Task: estimate the r²SCAN+rVV10 result for Mo8O23 [P2/c] (spin-paired calculation).
Answer: calculated density 4.31 g/cc, E_coh 5.77 eV atom⁻¹ and electronic DOS g(EF) 0.096 per eV per atom

Q: What does DFT-r2SCAN give for KVN2 [I-42d]?
A: The calculated density is 3.09 g/cc, the E_hull (compound itself excluded from the hull) is -193 meV per atom and the E_coh is 4.71 eV atom⁻¹.

Task: estimate the DFT-r2SCAN result for pyrochlore Ca2Os2O7.
Answer: calculated density 7.07 g/cc, E_hull (compound itself excluded from the hull) -25 meV per atom and E_coh 5.67 eV atom⁻¹

Q: What does r²SCAN+rVV10 give for CsAuBr3 [I4/mcm]?
A: The calculated density is 5.74 g/cc, the E_coh is 2.83 eV atom⁻¹ and the electronic DOS g(EF) is 0.071 per eV per atom.

Q: What does DFT-r2SCAN give for Hf3Zr3N [P31m]?
A: The calculated density is 9.67 g/cc, the E_coh is 6.43 eV atom⁻¹ and the electronic DOS g(EF) is 0.772 per eV per atom.

Task: estimate the r²SCAN+U+rVV10 result for Cs3CoO3I [P2_1].
Answer: calculated density 3.98 g/cc

Q: What does r²SCAN+rVV10 give for Co4I3Br9 [R32]?
A: The calculated density is 4.28 g/cc, the E_hull (compound itself excluded from the hull) is 119 meV per atom and the E_coh is 2.69 eV atom⁻¹.

Q: What does DFT-r2SCAN give for AlCrVO7 [P2_1/c]?
A: The calculated density is 3.22 g/cc, the E_hull (compound itself excluded from the hull) is 46 meV per atom and the E_coh is 5.50 eV atom⁻¹.

Task: estimate the DFT-r2SCAN result for Fe2Ni2N [P4/mmm].
Answer: calculated density 7.66 g/cc, E_hull (compound itself excluded from the hull) 66 meV per atom, E_coh 4.75 eV atom⁻¹ and electronic DOS g(EF) 0.58 per eV per atom

Task: estimate the r²SCAN+U result for CoPt2ScO6 [Imma].
Answer: calculated density 9.13 g/cc and E_hull (compound itself excluded from the hull) 86 meV per atom

Q: What does r²SCAN+rVV10 give for BaMo2O7 (barium dimolybdate) [I4/mmm]?
A: The calculated density is 5.76 g/cc, the E_hull (compound itself excluded from the hull) is 173 meV per atom, the E_coh is 5.76 eV atom⁻¹ and the electronic DOS g(EF) is 0.17 per eV per atom.

Q: What does r²SCAN+rVV10 give for ZrCCl8 [P-1]?
A: The calculated density is 2.43 g/cc, the E_hull (compound itself excluded from the hull) is 41 meV per atom and the E_coh is 3.61 eV atom⁻¹.

Q: What does r²SCAN+U give for CoTaO4 [I4_1md]?
A: The calculated density is 7.70 g/cc.

Task: estimate the r²SCAN+rVV10 result for BaNiS2 [P4/nmm].
Answer: calculated density 4.93 g/cc, E_hull (compound itself excluded from the hull) 5 meV per atom and E_coh 4.78 eV atom⁻¹
In the lab, BaNiS2 (P4/nmm) shows a density of 4.94 g/cm³ (tetragonal, single crystal, directly measured density).

Q: What does DFT-PBE give for Fe2O3·2H2O [C2]?
A: The calculated density is 2.69 g/cc, the E_hull (compound itself excluded from the hull) is 54 meV per atom and the E_coh is 4.24 eV atom⁻¹.

Q: What does DFT-r2SCAN give for CdFeO3 [Pnma]?
A: The calculated density is 6.88 g/cc, the E_coh is 4.20 eV atom⁻¹ and the electronic DOS g(EF) is 0.084 per eV per atom.

Q: What does DFT-r2SCAN give for Ba5Ta4S15 [C2/c]?
A: The calculated density is 5.27 g/cc, the E_hull (compound itself excluded from the hull) is -4 meV per atom and the E_coh is 5.34 eV atom⁻¹.

Q: What does DFT-r2SCAN give for TlCrHfSe4 [P2/m]?
A: The calculated density is 6.41 g/cc, the E_hull (compound itself excluded from the hull) is -1 meV per atom and the E_coh is 4.24 eV atom⁻¹.

Q: What does DFT-r2SCAN give for ZnPtSeO6 [P312]?
A: The calculated density is 7.60 g/cc, the E_hull (compound itself excluded from the hull) is 71 meV per atom and the E_coh is 3.80 eV atom⁻¹.

Q: What does r²SCAN+rVV10 give for HfTeSe [P3m1]?
A: The calculated density is 7.59 g/cc and the E_hull (compound itself excluded from the hull) is 8 meV per atom.

Q: What does DFT-r2SCAN give for Sc2Au3Zn [C2/m] (no spin)?
A: The calculated density is 11.27 g/cc, the E_coh is 4.03 eV atom⁻¹ and the electronic DOS g(EF) is 0.486 per eV per atom.

Task: estimate the DFT-r2SCAN result for K3Te7 [C2/m].
Answer: calculated density 4.22 g/cc, E_coh 2.44 eV atom⁻¹ and electronic DOS g(EF) 0.347 per eV per atom

Q: What does r²SCAN+rVV10 give for Fr2AgTaS4 [C2]?
A: The calculated density is 5.47 g/cc and the E_hull (compound itself excluded from the hull) is -29 meV per atom.

Q: What does r²SCAN+U give for CsMnO2 [I-4]?
A: The calculated density is 4.83 g/cc and the electronic DOS g(EF) is 0.247 per eV per atom.

Task: estimate the r²SCAN+rVV10 result for KTiS2 [R-3m].
Answer: calculated density 3.04 g/cc, E_coh 4.61 eV atom⁻¹ and electronic DOS g(EF) 0.278 per eV per atom

Task: estimate the r²SCAN+rVV10 result for Na2PdO3 [C2/m].
Answer: calculated density 5.10 g/cc, E_hull (compound itself excluded from the hull) -189 meV per atom and E_coh 3.83 eV atom⁻¹
As measured, Na2PdO3 (hexagonal, α-NaFeO2 type, R-3m) has a density of 4.92 g/cm³ (X-ray density, X-ray diffraction).

Q: What does DFT-PBE give for Ni2SiP2 [P42/nmc]?
A: The calculated density is 4.65 g/cc, the E_hull (compound itself excluded from the hull) is 175 meV per atom, the E_coh is 4.48 eV atom⁻¹ and the electronic DOS g(EF) is 0.47 per eV per atom.

Q: What does DFT-r2SCAN give for KAuBr3 [C2/m]?
A: The calculated density is 4.80 g/cc, the E_hull (compound itself excluded from the hull) is 8 meV per atom and the E_coh is 2.61 eV atom⁻¹.

Task: estimate the DFT-r2SCAN result for antifluorite Rb2Te [Fm-3m].
Answer: calculated density 3.17 g/cc, E_hull (compound itself excluded from the hull) -168 meV per atom and E_coh 2.46 eV atom⁻¹
In the lab, Rb2Te (phase not stated) shows a density of 3.62 g/cm³ (pycnometric).

Task: estimate the DFT-r2SCAN result for LiPdH3 [Pm-3m].
Answer: calculated density 4.59 g/cc, E_coh 2.84 eV atom⁻¹ and electronic DOS g(EF) 0.11 per eV per atom

Q: What does DFT-PBE give for TiSnO3 [R-3]?
A: The calculated density is 4.02 g/cc, the E_hull (compound itself excluded from the hull) is -9 meV per atom and the E_coh is 5.91 eV atom⁻¹.

Q: What does DFT-r2SCAN give for K2NiC2 [P-3m1]?
A: The calculated density is 2.40 g/cc, the E_hull (compound itself excluded from the hull) is 81 meV per atom and the E_coh is 4.26 eV atom⁻¹.